Computed values

With HSE06, we obtain for the N_O defect (site 2 of 3) in double perovskite LiLa2MoO6 (substituted fraction x = 1/24) an a-axis lattice constant of 5.582 Å, a b lattice parameter of 5.780 Å, a lattice constant c of 9.617 Å and a per-atom volume change ΔV/V0 of 0.691 %.

With r²SCAN, we obtain for Ga4AlAs3Sb2 in Cm an a-axis lattice constant of 7.180 Å, a b lattice parameter of 4.146 Å and a lattice constant c of 17.08 Å.

With HSE06, we obtain for the Pd_Cu defect in SrCuTaS4 in P2_1/m (substituted fraction x = 1/4) an a-axis lattice constant of 5.750 Å, a b lattice parameter of 8.956 Å, a lattice constant c of 7.656 Å, an average nearest-neighbor distance at the 4-coordinate dopant site of 2.497 Å and a per-atom volume change ΔV/V0 of 1.336 %.

Calculations on the In_Cd defect (site 3 of 4) in Cd4HgZnSe6 in P3m1 (substituted fraction x = 1/16) with r²SCAN yield an a-axis lattice constant of 4.284 Å, a lattice constant c of 21.24 Å, an average nearest-neighbor distance at the 4-coordinate dopant site of 2.645 Å and a per-atom volume change ΔV/V0 of 0.679 %.

Calculations on Au substituting for Ru in RuRh2Pd in P4/mmm (1 in 8) with r²SCAN yield an a-axis lattice constant of 2.705 Å, a lattice constant c of 7.695 Å, an average nearest-neighbor distance at the 12-coordinate dopant site of 2.716 Å and a per-atom volume change ΔV/V0 of 0.878 %.

With r²SCAN, we obtain for the Co_Fe defect in L10 NiFe (substituted fraction x = 1/16) an a-axis lattice constant of 2.508 Å, a lattice constant c of 3.540 Å, an average nearest-neighbor distance at the 12-coordinate dopant site of 2.488 Å and a per-atom volume change ΔV/V0 of -0.251 %.

With r²SCAN, we obtain for In2PAs in Pmn2_1 an a-axis lattice constant of 4.249 Å, a b lattice parameter of 17.07 Å and a lattice constant c of 5.976 Å.

With r²SCAN, we obtain for Al substituting for Ag in hcp Ag in P63/mmc (1 in 36) an a-axis lattice constant of 2.901 Å, a lattice constant c of 4.738 Å, an average nearest-neighbor distance at the 12-coordinate dopant site of 2.874 Å and a per-atom volume change ΔV/V0 of -0.481 %.

Calculations on MgNi4O8 in R-3m with r²SCAN (remark: not the ground state) yield an a-axis lattice constant of 5.651 Å and a lattice constant c of 14.56 Å.

Calculations on the Cr_Sn defect in orthorhombic cadmium stannate (substituted fraction x = 1/4) with r²SCAN yield an a-axis lattice constant of 5.554 Å, a b lattice parameter of 9.873 Å, a lattice constant c of 3.167 Å, an average nearest-neighbor distance at the 6-coordinate dopant site of 1.962 Å and a per-atom volume change ΔV/V0 of -2.221 %.

With r²SCAN, we obtain for ZrSb in Cmcm an a-axis lattice constant of 3.845 Å, a b lattice parameter of 10.49 Å and a lattice constant c of 14.13 Å.

With r2SCAN+D3(BJ), we obtain for Ga substituting for Pt in TiPtS4 in P-3m1 (1 in 6) an a-axis lattice constant of 3.481 Å, a lattice constant c of 21.53 Å, an average nearest-neighbor distance at the 6-coordinate dopant site of 2.426 Å and a per-atom volume change ΔV/V0 of -1.646 %.